DFT results

Task: estimate the DFT-HSE06 result for Ni3Sb (No. 139).
Answer: DOS near E_F (about ±0.2 eV) 0.477 states/eV per atom, ⟨v_F⟩ 6.876 10⁵ m/s, Hill shear modulus 42.91 GPa, VRH Young's modulus 119.6 GPa, stiffness matrix element C11 253.3 GPa and stiffness matrix element C12 121.2 GPa

Task: estimate the DFT-PBEsol result for Eu2BiSb2 (No. 71).
Answer: DOS near E_F (about ±0.2 eV) 1.986 states/eV per atom, DOS spin polarization near E_F 82.72 % and maximum atom-resolved spin moment 6.522 Bohr magnetons

Task: estimate the rev-vdW-DF2 result for Hf2TiSe3Te3 (No. 8).
Answer: DOS near E_F (about ±0.2 eV) 0.266 states/eV per atom

Task: estimate the vdW-DF2 result for bcc La.
Answer: DOS near E_F (about ±0.2 eV) 3.216 states/eV per atom and ⟨v_F⟩ 2.562 10⁵ m/s

Q: What does DFT-r2SCAN give for Pd2C (I4/mcm) (on the lattice of Pd2B)?
A: The DOS near E_F (about ±0.2 eV) is 0.450 states/eV per atom.

Task: estimate the DFT-r2SCAN result for Ti2Co3NiSiGe3 (No. 1).
Answer: DOS near E_F (about ±0.2 eV) 0.699 states/eV per atom

Task: estimate the DFT-r2SCAN result for Fe8Ag (I4/mmm).
Answer: DOS near E_F (about ±0.2 eV) 0.565 states/eV per atom, DOS spin polarization near E_F -59.46 % and maximum atom-resolved spin moment 2.924 Bohr magnetons

Q: What does DFT-PBEsol give for Ba2AgAu4Sb3 (No. 115) (uniaxially strained by +2.25% along [110], zero transverse strain)?
A: The DOS near E_F (about ±0.2 eV) is 0.280 states/eV per atom, the strain energy is 2.910 meV atom⁻¹ and the σ_uniaxial (tensile > 0) is 1.783 GPa.

Q: What does DFT-HSE06 give for TbMnSb2 (No. 129)?
A: The DOS near E_F (about ±0.2 eV) is 0.336 states/eV per atom, the DOS spin polarization near E_F is 22.99 % and the maximum atom-resolved spin moment is 6.162 Bohr magnetons.

Q: What does DFT-PBEsol give for Ta3Pt (No. 65) (under an applied pressure of 8 GPa)?
A: The DOS near E_F (about ±0.2 eV) is 0.916 states/eV per atom and the ⟨v_F⟩ is 4.134 10⁵ m/s.

Task: estimate the DFT-PBEsol result for Sb2RuFeO6 (No. 8) (uniaxial strain ε = -3% along [100]).
Answer: DOS near E_F (about ±0.2 eV) 0.647 states/eV per atom, DOS spin polarization near E_F -37.62 %, maximum atom-resolved spin moment 3.664 Bohr magnetons, strain energy 3.753 meV atom⁻¹ and σ_uniaxial (tensile > 0) -3.013 GPa

Task: estimate the DFT-r2SCAN result for CaCrIrGe2 (No. 119).
Answer: DOS near E_F (about ±0.2 eV) 0.345 states/eV per atom, DOS spin polarization near E_F 0.21 %, maximum atom-resolved spin moment 3.088 Bohr magnetons and orbital magnetic moment of the most magnetic element 0.044 Bohr magnetons

Q: What does AM05 give for Hf2Ti2Al3 (P6/mmm) (-1.5% uniaxial strain along [1-100])?
A: The DOS near E_F (about ±0.2 eV) is 0.514 states/eV per atom.

Task: estimate the DFT-PBEsol result for RbTaBr3 (P63/mmc) (remark: doubtful: a missing or small moment may come from starting with too little spin, or none).
Answer: DOS near E_F (about ±0.2 eV) 0.081 states/eV per atom

Q: What does DFT-HSE06 give for Ir2CoAl2 (No. 139)?
A: The DOS near E_F (about ±0.2 eV) is 0.198 states/eV per atom, the DOS spin polarization near E_F is 37.01 % and the maximum atom-resolved spin moment is 2.547 Bohr magnetons.

Q: What does OFR2 give for Cr5Ir (No. 123) (biaxial ε_∥ = +1.5%, (001) plane) (remark: doubtful)?
A: The DOS near E_F (about ±0.2 eV) is 0.699 states/eV per atom, the DOS spin polarization near E_F is 47.62 % and the maximum atom-resolved spin moment is 1.620 Bohr magnetons.

Task: estimate the DFT-PBEsol result for Ba4Se3 (No. 12) (cell parameters taken from Sr4Se3).
Answer: DOS near E_F (about ±0.2 eV) 0.625 states/eV per atom, Hill shear modulus 7.63 GPa, VRH Young's modulus 21.60 GPa, ν_VRH 0.415, longitudinal sound speed in the polycrystalline material 3.077 km/s and S-wave velocity of the polycrystalline material 1.170 km/s

Q: What does OFR2 give for TaTiN (No. 129)?
A: The DOS near E_F (about ±0.2 eV) is 0.857 states/eV per atom.

Task: estimate the DFT-r2SCAN result for Ta2N (No. 162) (uniaxial strain ε = -1.2% along [1-100]).
Answer: DOS near E_F (about ±0.2 eV) 0.328 states/eV per atom, strain energy 2.136 meV atom⁻¹ and σ_uniaxial (tensile > 0) -4.320 GPa

Task: estimate the DFT-r2SCAN result for CoPtGeSi (No. 26) (strained +3.6% in shear between [001] and [100]).
Answer: DOS near E_F (about ±0.2 eV) 0.201 states/eV per atom, strain energy 5.951 meV atom⁻¹ and shear stress 3.845 GPa

Task: estimate the MS-PBEl result for Ba2IrN6 (No. 225) (cell parameters taken from Ba2IrO6).
Answer: DOS near E_F (about ±0.2 eV) 1.314 states/eV per atom

Q: What does PBEsol+D3(BJ)+SOC give for BaMgAgGa (No. 160) (under an applied pressure of 3 GPa)?
A: The DOS near E_F (about ±0.2 eV) is 0.627 states/eV per atom and the ⟨v_F⟩ is 3.573 10⁵ m/s.

Task: estimate the optB88-vdW result for NbIrCo2 (No. 38) (uniaxial strain ε = -1% along [010]).
Answer: DOS near E_F (about ±0.2 eV) 0.821 states/eV per atom

Task: estimate the EV93 result for TiTa2Nb4 (No. 12).
Answer: DOS near E_F (about ±0.2 eV) 1.434 states/eV per atom

Task: estimate the r²SCAN+rVV10 result for NiPtBi3 (No. 11) (uniaxial strain ε = +0.75% along [001]).
Answer: DOS near E_F (about ±0.2 eV) 0.474 states/eV per atom

Task: estimate the OFR2 result for WC-type MoC.
Answer: DOS near E_F (about ±0.2 eV) 0.211 states/eV per atom and ⟨v_F⟩ 5.591 10⁵ m/s

Task: estimate the DFT-PBEsol result for TaPt2Al5 (No. 139) (cell parameters taken from TaNi2Al5).
Answer: DOS near E_F (about ±0.2 eV) 0.383 states/eV per atom, Hill shear modulus 93.09 GPa, VRH Young's modulus 246.9 GPa, stiffness matrix element C11 329.6 GPa, stiffness matrix element C12 153.3 GPa and stiffness matrix element C13 213.7 GPa

Task: estimate the DFT (LDA) result for Hf2PdAs4 (No. 115) (strained +2.25% in shear between [110] and [001]).
Answer: DOS near E_F (about ±0.2 eV) 0.351 states/eV per atom

Q: What does DFT-r2SCAN give for Ga4N2PAs (Cm) (+2.25% shear strain between [010] and [100])?
A: The DOS near E_F (about ±0.2 eV) is 0.086 states/eV per atom, the strain energy is 1.423 meV atom⁻¹ and the shear stress is 1.238 GPa.

Q: What does DFT-HSE06 give for CaPt2GaSi (No. 129)?
A: The DOS near E_F (about ±0.2 eV) is 0.425 states/eV per atom.

Task: estimate the DFT-PBEsol result for Ni2PdSn2 (P3m1) (+1.5% biaxial strain in the (0001) plane).
Answer: DOS near E_F (about ±0.2 eV) 0.454 states/eV per atom, strain energy 6.557 meV atom⁻¹ and direction-averaged in-plane stress σ_ip (positive for tension) 4.384 GPa

Task: estimate the WC result for Mo2Co (No. 140).
Answer: DOS near E_F (about ±0.2 eV) 1.077 states/eV per atom